First-principles data

When a nitrogen–fluorine defect pair (N_{O}–F_{O}) in monoclinic zirconium oxide (charge +1, spin 1/2, on the O site with 3 Zr at a mean 2.09 Å and the O site with 3 Zr at a mean 2.09 Å, about C1 symmetry, nucleus: Zr with 6 O at 2.06 to 2.30 Å and 1 N at 2.15 Å, 2.15 Å from the atom with the most spin) is calculated with PBEsol on HSE06 geometries (remark: this charge is never the stable one), the ⁹¹Zr quadrupole coupling constant CQ is -22.1 MHz and the net spin within the atom's Voronoi cell is 0.007 electrons.